## Ti2CaSr2O7 [I4mm], under biaxial strain of +2.25% in the (100) plane, other dimensions fixed
PBE results
mean distance to the nearest neighbour: 2.130 Å
shortest distance from Ca to its first shell of neighbours: 2.487 Å
longest distance from Ca to its first shell of neighbours: 2.814 Å

## RuCo2NiSi8 [C2/m]
r²SCAN results
shortest distance from Co to its first shell of neighbours: 2.274 Å
longest distance from Co to its first shell of neighbours: 2.334 Å

## Si6Ge5Sn [P3m1]
MACE-MPA-0 (machine-learned potential) results
shear modulus (Hill average): 39.21 GPa
Young's modulus (Hill average): 100.1 GPa
elastic constant C11: 130.7 GPa
elastic constant C12: 45.96 GPa
elastic constant C13: 41.92 GPa
elastic constant C33: 151.3 GPa

## AlScO3 [Cm], with the lattice vectors of InAlO3
r²SCAN results
computed smallest direct gap: 3.522 eV